Computed values

NbWTiC3 (No. 8) by PET-OMAD-S (machine-learned potential) => bulk modulus K 266 GPa
barium hexafluoroplumbate (BaPbF6) (No. 148) by PET-MAD-S 1.6 (machine-learned potential) => bulk modulus K 42 GPa
HgCd4Se4Te (No. 44) by DFT (PBEsol) => bulk modulus K 49 GPa
Na2KPS4 (No. 121) by PET-OMat-S (machine-learned potential) => bulk modulus K 23 GPa